According to ωB97M-V/SMD//B3LYP-D4, the aqueous cleavage of the Hf-O bond of Hf(OH)3-OHf(OH)3 (a cluster model of HfO2) by HF2⁻ (no further explicit waters, etchant at 1 mol/L, a path on which the metal first binds the new group) (remark: this method missed its lab check; a structure keeps a stray imaginary mode; includes the metal's uptake of water; the metal may hold too few waters; with so few waters the separated reactants lie too high, so the etchant seems too reactive; forms with a further bridge, which can be much lower, were left out) has an electronic energy of the third intermediate relative to the separated reactants (with the bond whole and a new group other than water on the metal) of -186.3 kJ/mol.
At the ωB97M-V/SMD//B3LYP-D4 level, Si-N bond breaking by H2O (HF-assisted, aqueous, Si3N4 cluster model Si(NH2)3-NHSiH3) (1 M etchant, 3 more waters treated explicitly, associative channel) (remark: this method missed its lab check) shows an electronic energy of the third intermediate relative to the separated reactants (adduct) of -109.0 kJ/mol, an electronic energy of the fourth transition state relative to the separated reactants (Si-N breaks) of -83.5 kJ/mol and an electronic energy of the product complex relative to the separated reactants of -166.7 kJ/mol.
At the ωB97M-V/SMD//B3LYP-D4 level, water attack on the SiN_x model cluster Si(NH2)2F-NHSiH3 in the aqueous phase with rupture of the Si–N bond (1 further explicit water, in pure water, associative path) (remark: this method missed its lab check) shows an electronic energy of the third intermediate relative to the separated reactants (adduct) of -36.9 kJ/mol, an electronic energy of the fourth transition state relative to the separated reactants (Si-N breaks) of -21.4 kJ/mol and an electronic energy of the product complex relative to the separated reactants of -112.8 kJ/mol.
According to ωB97M-V/SMD//B3LYP-D4, the aqueous cleavage of the Si-N bond of Si(NH2)2-NH in the ring Si(NH2)2NH(SiH2NH)2 (a cluster model of silicon nitride) by HF with H3O⁺ (reactants plus 3 explicit H2O, preformed etchant complex conc. 1 M, associative mechanism) (remark: this method missed its lab check) has an electronic energy of the third intermediate relative to the separated reactants (adduct) of -178.9 kJ/mol, an electronic energy of the fourth transition state relative to the separated reactants (2 H transfers) of -138.3 kJ/mol, an electronic energy of the fourth intermediate relative to the separated reactants (adduct) of -225.0 kJ/mol, an electronic energy of the fifth transition state relative to the separated reactants (Si-N breaks) of -199.9 kJ/mol and an electronic energy of the product complex relative to the separated reactants of -272.4 kJ/mol.
At the ωB97M-V/SMD//B3LYP-D4 level, aqueous Si–N bond hydrolysis in the silicon nitride model cluster SiF3-N(SiH3)2 with assistance from H2PO4⁻ (1 M etchant, 3 more waters treated explicitly, associative channel) (remark: this method missed its lab check) shows an electronic energy of the third intermediate relative to the separated reactants (adduct) of -78.8 kJ/mol, an electronic energy of the fourth transition state relative to the separated reactants (H transfer) of -36.8 kJ/mol, an electronic energy of the fourth intermediate relative to the separated reactants (adduct) of -55.8 kJ/mol, an electronic energy of the fifth transition state relative to the separated reactants (Si-N breaks and H transfer) of -51.6 kJ/mol and an electronic energy of the product complex relative to the separated reactants of -86.1 kJ/mol.
At the ωB97M-V/SMD//B3LYP-D4 level, the aqueous cleavage of the Si-N bond of Si(NH2)3-NHSi(OH)3 (a cluster model of silicon nitride) by OH⁻ (3 further explicit waters, etchant at 1 mol/L, associative path) (remark: this method missed its lab check) shows an electronic energy of the third intermediate relative to the separated reactants (adduct) of -103.3 kJ/mol, an electronic energy of the fourth transition state relative to the separated reactants (H transfer) of -84.9 kJ/mol, an electronic energy of the fourth intermediate relative to the separated reactants (adduct) of -89.0 kJ/mol, an electronic energy of the fifth transition state relative to the separated reactants (Si-N breaks) of -76.2 kJ/mol and an electronic energy of the product complex relative to the separated reactants of -151.8 kJ/mol.
According to ωB97M-V/SMD//B3LYP-D4, HF2⁻-mediated Hf–O bond cleavage in the Hf(OH)3-OSi(OH)3 cluster model of hafnium silicate in aqueous solution (microsolvated by 3 extra waters, 1 mol/L etchant, metal binds the entering ligand first) (remark: this method missed its lab check; includes the metal's uptake of water; the metal may hold too few waters; forms with a further bridge, which can be much lower, were left out) has an electronic energy of the third intermediate relative to the separated reactants (with the bond whole and a new group other than water on the metal) of -180.0 kJ/mol and an electronic energy of the product complex relative to the separated reactants of -191.3 kJ/mol.
At the ωB97M-V/SMD//B3LYP-D4 level, attack by HF(aq) on the SiON model cluster Si(OSiH3)2(NH2)-NHSiH3 with rupture of the Si–N bond (1 M etchant, 3 more waters treated explicitly, associative channel) (remark: this method missed its lab check) shows an electronic energy of the third intermediate relative to the separated reactants (adduct) of -127.2 kJ/mol, an electronic energy of the fourth transition state relative to the separated reactants (Si-N breaks) of -105.5 kJ/mol and an electronic energy of the product complex relative to the separated reactants of -139.3 kJ/mol.
At the ωB97M-V/SMD//B3LYP-D4 level, the reaction of the F⁻ anion with the silicon nitride model compound Si(OH)3-NH2 to break the Si–N bond under aqueous conditions (1 M etchant, 4 more waters treated explicitly, associative channel) (remark: this method missed its lab check) shows an electronic energy of the third intermediate relative to the separated reactants (adduct) of -63.7 kJ/mol, an electronic energy of the fourth transition state relative to the separated reactants (Si-N breaks) of -50.3 kJ/mol and an electronic energy of the product complex relative to the separated reactants of -84.5 kJ/mol.
According to ωB97M-V/SMD//B3LYP-D4, the aqueous cleavage of the Si-N bond of SiF3-NHSi(OH)3 (a cluster model of silicon nitride) by OH⁻ (3 further explicit waters, etchant at 1 mol/L, associative path) (remark: this method missed its lab check) has an electronic energy of the third intermediate relative to the separated reactants (adduct) of -180.2 kJ/mol, an electronic energy of the fourth transition state relative to the separated reactants (Si-N breaks) of -164.0 kJ/mol and an electronic energy of the product complex relative to the separated reactants of -200.6 kJ/mol.
At the ωB97M-V/SMD//B3LYP-D4 level, Si-N bond breaking by H2O (H3PO4-assisted, aqueous, Si3N4 cluster model Si(NH2)3-N(SiH3)2) (1 M etchant, 3 more waters treated explicitly, associative channel) (remark: this method missed its lab check) shows an electronic energy of the third intermediate relative to the separated reactants (adduct) of -124.7 kJ/mol, an electronic energy of the fourth transition state relative to the separated reactants (Si-O forms and H transfer) of -95.2 kJ/mol, an electronic energy of the fourth intermediate relative to the separated reactants (adduct) of -173.6 kJ/mol, an electronic energy of the fifth transition state relative to the separated reactants (H transfer) of -132.1 kJ/mol, an electronic energy of the fifth intermediate relative to the separated reactants (adduct) of -146.8 kJ/mol and an electronic energy of the sixth transition state relative to the separated reactants (Si-N breaks) of -111.2 kJ/mol.
According to ωB97M-V/SMD//B3LYP-D4, aqueous-phase water attack on the H-rich nitride or polysilazane model cluster SiH2(NH2)-NHSiH3 with rupture of the Si–N bond (pure water, 3 explicit water molecules added, via the associative pathway) (remark: this method missed its lab check) has an electronic energy of the third intermediate relative to the separated reactants (adduct) of -50.6 kJ/mol and an electronic energy of the product complex relative to the separated reactants of -92.9 kJ/mol.
According to ωB97M-V/SMD//B3LYP-D4, aqueous-phase Si–O bond scission in the SiO2 cluster model Si(OSiH3)3-OH by HF in the presence of HCl (reactants plus 3 explicit H2O, preformed etchant complex conc. 1 M, associative mechanism) (remark: this method missed its lab check) has an electronic energy of the third intermediate relative to the separated reactants (adduct) of -26.8 kJ/mol, an electronic energy of the fourth transition state relative to the separated reactants (H transfer) of -24.8 kJ/mol, an electronic energy of the fourth intermediate relative to the separated reactants (adduct) of -51.4 kJ/mol, an electronic energy of the fifth transition state relative to the separated reactants (Si-O breaks) of -49.3 kJ/mol and an electronic energy of the product complex relative to the separated reactants of -77.7 kJ/mol.
At the ωB97M-V/SMD//B3LYP-D4 level, the aqueous cleavage of the Si-O bond of Si(OH)2F-OSiH3 (a cluster model of SiO2) by water (helped by H2SO4) (3 further explicit waters, etchant at 1 mol/L, its parts already together, associative path) (remark: this method missed its lab check) shows an electronic energy of the third intermediate relative to the separated reactants (adduct) of -13.0 kJ/mol, an electronic energy of the fourth transition state relative to the separated reactants (Si-O breaks) of -8.0 kJ/mol and an electronic energy of the product complex relative to the separated reactants of -33.8 kJ/mol.
According to ωB97M-V/SMD//B3LYP-D4, Si-N bond scission by aqueous NH3 in Si(OH)3-NHSiH3 (a model cluster for Si3N4) (1 M etchant, 3 more waters treated explicitly, associative channel) (remark: this method missed its lab check) has an electronic energy of the third intermediate relative to the separated reactants (adduct) of -31.0 kJ/mol, an electronic energy of the fourth transition state relative to the separated reactants (Si-N breaks) of -13.9 kJ/mol and an electronic energy of the product complex relative to the separated reactants of -34.1 kJ/mol.
At the ωB97M-V/SMD//B3LYP-D4 level, Si-N bond breaking by H2O (H3PO4-assisted, aqueous, Si3N4 cluster model Si(NH2)2F-N(SiH3)2) (1 M etchant, 3 more waters treated explicitly, associative channel) (remark: this method missed its lab check) shows an electronic energy of the third intermediate relative to the separated reactants (adduct) of -129.6 kJ/mol, an electronic energy of the fourth transition state relative to the separated reactants (Si-O forms) of -120.5 kJ/mol, an electronic energy of the fourth intermediate relative to the separated reactants (adduct) of -143.9 kJ/mol, an electronic energy of the fifth transition state relative to the separated reactants (H transfer) of -135.5 kJ/mol, an electronic energy of the fifth intermediate relative to the separated reactants (adduct) of -137.5 kJ/mol and an electronic energy of the sixth transition state relative to the separated reactants (H transfer) of -109.7 kJ/mol.
At the ωB97M-V/SMD//B3LYP-D4 level, the aqueous cleavage of the Ti-O bond of Ti(OH)3-OSi(OH)3 (a cluster model of a silicate of Ti) by HF2⁻ (3 further explicit waters, etchant at 1 mol/L, a path on which the metal first binds the new group) (remark: this method missed its lab check; includes the metal's uptake of water; the metal may hold too few waters; forms with a further bridge, which can be much lower, were left out) shows an electronic energy of the third intermediate relative to the separated reactants (with the bond whole and a new group other than water on the metal) of -125.0 kJ/mol, an electronic energy of the fourth transition state relative to the separated reactants (Ti-O breaks) of -118.7 kJ/mol and an electronic energy of the product complex relative to the separated reactants of -127.8 kJ/mol.
According to ωB97M-V/SMD//B3LYP-D4, Si-N bond breaking by H2O (H2SO4-assisted, aqueous, Si3N4 cluster model SiF3-NHSiH3) (reactants plus 3 explicit H2O, preformed etchant complex conc. 1 M, associative mechanism) (remark: this method missed its lab check) has an electronic energy of the third intermediate relative to the separated reactants (adduct) of -112.0 kJ/mol, an electronic energy of the fourth transition state relative to the separated reactants (2 H transfers) of -80.1 kJ/mol, an electronic energy of the fourth intermediate relative to the separated reactants (adduct) of -84.1 kJ/mol, an electronic energy of the fifth transition state relative to the separated reactants (Si-O breaks and H transfer) of -60.1 kJ/mol, an electronic energy of the fifth intermediate relative to the separated reactants (adduct) of -83.4 kJ/mol and an electronic energy of the product complex relative to the separated reactants of -111.9 kJ/mol.